DFT results

| compound | space group | theory | minimum first-shell distance around Zr [angstrom] | d_max from Zr to its first coordination shell [angstrom] |
|---|---|---|---|---|
| HfZr5N6 | C2/m, no. 12 | GGA-PBEsol | 2.270 | 2.306 |
| ZrMo5N6 | C2/m | GGA-PBEsol | 2.228 | 2.231 |
| ZrS2 | P21/c, no. 14 | GGA-PBEsol | 2.477 | 2.658 |
| HfZrTi2O8 | P2 | r²SCAN | 2.039 | 2.164 |
| ZrSnGe4Si2O16 | Cm | r²SCAN | 2.015 | 2.110 |
| ZrTi2PtSi4 | Pm | GGA-PBE | 2.682 | 2.719 |